[r²SCAN+rVV10] amorphous SiO2 with 4.1 OH per nm², gain peak (mostly the antisymmetric C-H stretch of CH3 bonded to C) in the infrared difference spectrum (after less before, reacting groups only, field normal to the surface, 20 cm-1 line width) of the step O-H* + Si(nPr)(OMe)3 → O-Si(nPr)(OMe)2* + MeOH, 1.5 nm² cell (remark: such values missed their lab check in r2SCAN+rVV10; one small patch, and a learned potential made the glass; the product may have lower forms): harmonic normal-mode frequency = 3091 cm-1
[GGA-PBEsol] β-Si3N4(0001) with NH2 and NH coverages of 6.0 and 6.0 nm⁻², band of the scissor of NH2 bonded to Si (6 modes per cell) at the reacting site after the step N-H* + MoCl5 → N-MoCl4* + HCl, 1.5 nm² cell (remark: such values missed their lab check in r2SCAN+rVV10; the product may have lower forms): ω_harm (intensity-weighted mean) = 1466 cm-1
[RPBE at r²SCAN's lattice] baddeleyite-type HfO2, interstitial carbon atom, charge +1, C1 symmetry, local vibrational mode: the highest of 2 (remark: its lab check passed, but had no case like this): mode frequency (harmonic) = 995 cm-1
[PBEsol at r²SCAN's lattice] wurtzite GaN, lithium-for-gallium substitution next to an interstitial lithium atom, charge -1, Cs symmetry, local vibrational mode: the 3rd highest of 9 found about its light atoms, mostly of atoms other than the defect's Li and Li, in a phonon gap (remark: its lab check passed, but had no case like this; further local modes may be missing): mode frequency (harmonic) = 499 cm-1
[HSE06 at r²SCAN's lattice] c-Si, platinum substitutional next to an interstitial hydrogen atom, charge -1, C1 but nearly Cs symmetry, local vibrational mode: the highest of 3, mainly a stretch of Pt-H (remark: the ground state's spin is unsure): harmonic mode frequency ω (64-site supercell, Brillouin zone sampled at one point) = 2011 cm-1
[GGA-PBEsol] (NH2 + H)/AlN(10-10) at full coverage (one NH2 atop each surface Al, one H atop each surface N), band of the scissor of NH2 bonded to Al and Hf (one mode per cell) at the reacting site after the step N-H* + Hf(NMe2)4 → N-Hf(NMe2)3* + HNMe2, 0.9 nm² cell (remark: the product may have lower forms): harmonic normal-mode frequency = 1517 cm-1
[PBEsol at r²SCAN's lattice] alpha-Al2O3 (R-3c), gallium-for-aluminum substitution next to an interstitial hydrogen atom, charge -1, C3 symmetry, local vibrational mode: the 2nd highest of 2, a bend or wag of H across its bonds to Ga and Al, 2-fold degenerate: mode frequency (harmonic) = 1228 cm-1
[PBEsol at r²SCAN's lattice] 4H-SiC, phosphorus-for-carbon substitution next to an interstitial nitrogen atom, 4H polytype, charge 0, C1 symmetry, local vibrational mode: the highest of 2 found about its light atoms, an asymmetric C-N-Si stretch: mode frequency (harmonic) = 1307 cm-1
[GGA-PBEsol] clean Ru(0001) surface, band of the antisymmetric B-Cl stretch of Cl bonded to B and Ru (mixed with the Ru-B stretch of B bonded to two Cl and three Ru; one mode per cell) at the reacting site after the step BCl3 → BCl2* + Cl*, 1.0 nm² cell (remark: such values missed their lab check in r2SCAN+rVV10; the product may have lower forms): harmonic normal-mode frequency = 613 cm-1
[ωB97X-D3(BJ)] gaseous ZrH2⁺, doublet, cation of: zirconium dihydride: harmonic normal-mode frequency no. 1 of 3 counted from the lowest = 628 cm-1, harmonic normal-mode frequency no. 2 of 3 counted from the lowest = 1815 cm-1, harmonic normal-mode frequency no. 3 of 3 counted from the lowest = 1849 cm-1